First-principles data

## InScSe3 (space group #194)
LDA results
formation energy: -1.01 eV per atom